amorphous HfO2 with 6.7 OH per nm², F atom (bonded to Cl; one of 2 alike) of intact adsorbed ClF3, coverage 0.84 per nm² / r2SCAN ΔSCF on r2SCAN+rVV10 geometries (remark: not checked against measurements; one small patch, and a learned potential made the glass; at best metastable, as a reacted form is lower; less sure, as electrons probably drifted into a level that the hole pulls down) / core-level F 1s binding-energy shift (relative to F bonded to Cl in gaseous ClF3, a mean over 2 such atoms): -5.00 eV / final-state (screening) part of the F 1s shift (relative to F bonded to Cl in gaseous ClF3, a mean over 2 such atoms): -2.40 eV